Computed values

CH3CC(ads) on Mo(110) was studied in rev-vdW-DF2, where its shortest C-Mo distance (adsorbate C, surface Mo) equals 2.02 Å, its maximum C-C bond length within the adsorbate equals 1.51 Å and its internal C-H bond length of the adsorbate equals 1.10 Å.